First-principles data

r2SCAN (on a learned potential's structures, which DFT didn't relax again where its forces were small, with any size correction from that potential's own relaxations) predicts that trigonal CaAl2C2 (space group P-3m1) (ion: Ca, by: vacancy, directions: 1) has a diffusion barrier of calcium vacancies along the easiest route of 2.78 eV.